First-principles data

According to GAM, substitutional In on the Sc site (site 3 of 3) in S6 Sc5 (C2/m, No. 12) (1 in 15) has a ΔE_sub of 3.31 eV.
At the MACE-MPA-0 (machine-learned potential) level, substitutional Cu on the Ni site in Co2 Ni1 Pd3 (Cm, No. 8) (1 in 6) shows a ΔE_sub of -0.06 eV.
At the r2SCAN level, substitutional Te on the S site (site 6 of 7) in Ag4 Cd1 Ge2 S7 (Cc, No. 9) (1 in 14) shows a ΔE_sub of 0.61 eV.
According to r2SCAN, substitutional Bi on the Te site (site 1 of 2) in Pb5 S2 Te3 (C2/m, No. 12) (1 in 9) has a ΔE_sub of 1.85 eV.
At the vdW-DF-cx level, Ti substituting for Mn in MoMnFeAl (P4mm) (1 in 8) (remark: doubtful: it includes the strain energy of another functional's geometry) shows a ΔE_sub of 0.99 eV.
At the LDA level, substitutional Sb on the Se site (site 1 of 3) in a sheet of Hf2 S1 Se3 (1 in 18) (remark: doubtful: it includes the strain energy of another functional's geometry) shows a ΔE_sub of 2.59 eV.
At the rVV10 level, P substituting for S (site 3 of 4) in WSnS4 (P-3m1) (1 in 24) shows a ΔE_sub of 1.52 eV.
According to GAM, substitutional N on the C site in C1 S1 Y2 (P63/mmc, No. 194) (1 in 8) (remark: doubtful: it includes the strain energy of another functional's geometry) has a ΔE_sub of -2.67 eV.
According to LDA, Cd substituting for Cu (site 2 of 3) in ScCu2InO4 (C2/m) (1 in 8) (remark: doubtful: it includes the strain energy of another functional's geometry) has a ΔE_sub of 0.51 eV.
According to LDA, Al substituting for Nb in Nb3S4 (P63/m) (1 in 12) (remark: doubtful: it includes the strain energy of another functional's geometry) has a ΔE_sub of 1.35 eV.
At the SOGGA level, substitutional As on the S site (6-fold site) in Cs1 Cu1 S3 U1 (Cmcm, No. 63) (1 in 18) shows a ΔE_sub of 1.72 eV.
At the PET-OMAD-S (machine-learned potential) level, Cu substituting for Au in LaYAuSi3 (Fmmm) (1 in 4) shows a ΔE_sub of 0.46 eV.
According to PET-MAD-S 1.6 (machine-learned potential), substitutional In on the Ge site in Cu1 Ge1 Zr1 (I4/mmm, No. 139) (1 in 10) has a ΔE_sub of 1.43 eV.
According to r2SCAN, Ni substituting for Zn in CaZn (R-3m) (1 in 14) has a ΔE_sub of 0.28 eV.
At the optB88-vdW level, substitutional As on the Pd site in Pd2 Ta1 (Immm, No. 71) (1 in 18) (remark: doubtful: it includes the strain energy of another functional's geometry) shows a ΔE_sub of 0.82 eV.
According to r²SCAN+SOC, substitutional Ca on the Ba site in barium silicide (BaSi2) (P6/mmm, No. 191) (1 in 12) has a ΔE_sub of 0.53 eV.
At the PBEsol level, substitutional Si on the Ga site in Ga1 Ni1 V1 (P-6m2, No. 187) (1 in 12) shows a ΔE_sub of -0.79 eV.
At the PET-OMat-S (machine-learned potential) level, substitutional Nb on the Pd site in Cu3Au-type PdCu3 (1 in 8) shows a ΔE_sub of 1.55 eV.
At the PBEsol level, Ga substituting for C in C (Fd-3m) (1 in 54) shows a ΔE_sub of 8.25 eV.
According to r2SCAN, substitutional Pt on the Pd site (next to 4 Ag, 2 Nb and 6 Pd) in Ag2 Nb1 Pd5 (I4/mmm, No. 139) (1 in 20) has a ΔE_sub of -0.23 eV.
According to HSE06, P substituting for N in SrTaNO2 (P4mm) (1 in 6) (remark: doubtful: it includes the strain energy of another functional's geometry) has a ΔE_sub of 2.08 eV.
According to r2SCAN, substitutional Cs on the Rb site (next to 1 S and 5 Se) in Rb2 S1 Sb2 Se3 (P1, No. 1) (1 in 8) has a ΔE_sub of 0.00 eV.
At the r2SCAN level, substitutional Al on the Sn site (site 2 of 3) in Ge4 Se2 Sn3 Te5 (Cm, No. 8) (1 in 9) (remark: doubtful: it includes the strain energy of another functional's geometry) shows a ΔE_sub of 0.21 eV.
According to r²SCAN+D4, substitutional Ga on the Zn site in As1 In1 Se1 Zn1 (R3m, No. 160) (1 in 7) has a ΔE_sub of 1.26 eV.